First-principles data

CaMg3Zn8 (No. 160) by DFT-r2SCAN → occupation n_3d per Zn atom 10, occupied Zn 3d band centre relative to E_F -7.83 eV